Calculated properties

## Co2RuSi2 in I4/mmm, biaxial ε∥ = +1%, (001) plane
r2SCAN+rVV10 results
mean density of states in a window of roughly ±0.2 eV centred on EF: 1.150 states/eV per atom

## HgSn2ZnTe4 in C2/m
r2SCAN meta-GGA results
mean density of states in a window of roughly ±0.2 eV centred on EF: 0.383 states/eV per atom